Computed values

Q: What does PBEsol give for a triangular cluster of 15 Cu adatoms on the (111) surface of copper (No. 225) (unreconstructed, one layer high on the crystal's own sites, 6×6 cell, bounded by A steps (square microfacets))?
A: The lowering of its energy by relaxation is 0.36 eV, the mean bond length within the island is 2.468 Å and the mean height above the clean terrace is 1.97 Å.